DFT results

When a shorted capacitor of polar (Pca21) Hf0.5Zr0.5O2 (001) between W(110) electrodes (8 cation planes thick, ordered alloy, bcc W strained to fit the film, abrupt single-domain model, polarization counted from cubic fluorite, with W in place of all the outermost cations and 1 O added for each outermost cation at its top interface, at the top electrode) is calculated with RPBE on r2SCAN+rVV10 geometries (remark: the same calculation in r2SCAN+rVV10 missed its lab check; includes any change in the interface's bonding), the change in the interfacial barrier EC − EF on ferroelectric switching (P away from minus toward the electrode) is 0.83 eV.
We ran LAK on r2SCAN geometries on an O atom (bonded to 1 In, 1 Ga and 1 Zn; 2.93 Å from the defect) at an O vacancy holding two H (charge +2; as one H on metal and a hydroxyl; the missing O was bonded to 1 In, 1 Ga and 1 Zn; nearest metals Ga at 1.6 Å, Zn at 2.0 Å, Zn at 3.0 Å, In at 3.0 Å and In at 3.6 Å) in a-InGaZnO4 (low density, 5.24 g/cc) (remark: such values missed their lab check; a learned potential made the glass) and found that its ¹⁷O QCC (C_Q) is 4.86 MHz.
When wz-ZnO with a cation-site Be concentration of 8.33% ((0001) film, biaxial strain ε = -2%, one quasi-random cation arrangement in a Zn44Be4O48 cell) is calculated with r2SCAN+rVV10 (remark: not checked against measurements), the static dielectric constant in the c-plane, strain-clamped is 8.33 and the static relative permittivity εr along c at constant strain is 9.03.
When cyclo[C(C(C)(CH2))CHCHCCHCH](ads) + O(ads) → cyclo[C(C(C)(CH))CHCHCCHCH](ads) + OH(ads) on Ru(10-11) is calculated with harmonic transition-state theory on RPBE//rev-vdW-DF2, the log10 k_fwd (s⁻¹ per site, unit coverages) at 200 °C is -3.9, the log10 k_fwd (s⁻¹ per site, unit coverages) at 300 °C is -0.8, the log10 k_fwd (s⁻¹ per site, unit coverages) at 400 °C is 1.4 and the log10(k_rev/s⁻¹) at 300 °C, per site at unit coverages is 4.2.
When SiMe3(NMe2) adsorbed on bare MgO(100) (0.71 intact molecules per nm²) is calculated with r2SCAN+rVV10 (remark: not checked against measurements), the adsorption energy, defined as E(adsorbate/surface) − E(surface) − E(free adsorbate) is -0.87 eV.
We ran RPBE on 3-atom tin cluster on the (0001) surface of cobalt (most favorable stacked or standing-up configuration) and found that its shortest Sn-Sn distance in the cluster is 2.89 angstrom, its shortest distance to a surface Co atom is 2.59 angstrom, its net atomic charge summed over the cluster, Bader method is 0.37 e, its total Hirshfeld spin moment of the cluster is 0.1 μ_B and its cluster–substrate binding energy excluding the relaxation of the detached cluster (positive = bound) is 4.26 eV.
When the reaction TaCl5(g) + 9 SiH3Cl(g) → TaSi2(s) + 7 SiH2Cl2(g) + 13/2 H2(g) is calculated with RPBE//rev-vdW-DF2 (remark: this method missed its lab check, putting depositions too far uphill), the ΔE_elec of reaction is -1.44 eV, the free energy change of the reaction at 200 °C, 1 bar of each gas is -3.18 eV, the free energy change of the reaction at 300 °C, 1 bar of each gas is -3.51 eV and the free energy change of the reaction at 400 °C, 1 bar of each gas is -3.85 eV.
We ran r²SCAN on N_As in CuAu-I Ga0.5Al0.5As (atomically ordered alloy) and found that its nearest-neighbour N–Al distance, charge state 0 is 1.97 angstrom and its N dopant offset from the lattice site at q = 0 is 0.06 angstrom.
We ran r2SCAN+rVV10 on SiMe(NMe2)3 adsorbed on α-cristobalite SiO2(101) with 4.9 single silanols per nm² (0.61 intact molecules per nm²) (remark: this method missed its lab check) and found that its adsorption energy, defined as E(adsorbate/surface) − E(surface) − E(free adsorbate) is -1.04 eV.
When a neutral Te atom on Si's site in H-terminated Si(110) (cell cross-section 1.25 nm² parallel to the surface) is calculated with HSE06-D3(BJ)//r2SCAN+rVV10 (remark: r2SCAN+rVV10 missed its lab check), the E_seg(6→surface), negative = favourable is 0.92 eV, the segregation energy from the 6th to the 3rd atomic layer, negative if favorable is 0.08 eV and the energy change on moving the atom from the sixth to the fourth layer is -0.01 eV.
We ran optB88-vdW//r2SCAN+rVV10 on the reaction AlEt3 → AlEt2* + Et* (AlEt3 = triethylaluminium) on bare Mo(110) (1.12 nm² cell) (remark: r2SCAN+rVV10 missed its lab check on barriers) and found that its reaction barrier from the adsorbed state is 0.12 eV and its apparent barrier (transition state vs. separated reactants) is -2.07 eV.
We ran DD-PBE0 on an interstitial H2 molecule in amorphous In-Zn oxide (In:Zn = 2:1) (mean over sites beside voids) (remark: a learned potential made the glass; not checked against measurements; only 4 of 8 sites gave a value) and found that its lowest single-hop barrier (charge 0, from one H on metal and a hydroxyl to H2) is 0.70 eV, its barrier height of the easiest single hop taking H2 to one H on metal and an OH group, charge state 0 is 0.53 eV and its minimum activation energy for a single H2 diffusion jump in the 0 charge state is 0.87 eV.